MgNiN [P-6m2] | r2SCAN+rVV10 | width of the hyperbolic energy window: 0.84 eV | chroma in the L*a*b* color space: 7 | L*: 66 | color coordinate a*: -2 | b* component in CIE L*a*b* color space: 7 | lowest of the three principal plasma energies: 0.32 eV
Ni3CdInS2 [R-3m] | PBEsol | resistivity of a square wire of width 8 nm at 300 K: 32.8 μΩ-cm
KInS2 [R-3m] | r2SCAN+rVV10 | electron density-of-states effective mass: 0.42 mₑ | lightest principal electron mass: 0.30 mₑ | electron effective mass in the heaviest direction: 0.43 mₑ | vertical energy gap from the conduction band edge to the next band up: 2.02 eV | density of states effective mass of holes mdh: 5.40 mₑ | hole effective mass in the lightest direction: 0.62 mₑ
ordered SrSn0.5Si0.5O3 [Fm-3m] | HSE06 | computed lowest direct bandgap: 3.68 eV